Simulation summary

1. GeNiPtSi (Pm): PET-OMat-S (machine-learned potential) bulk modulus 151 GPa
2. ordered Al0.5InGa0.5O3 (R3): PBE bulk modulus 178 GPa
3. CdHgTe3Zn (Imm2): PET-OMat-S (machine-learned potential) bulk modulus 36 GPa
4. ordered Hg0.25Zn0.75Te (P3m1): r²SCAN bulk modulus 46 GPa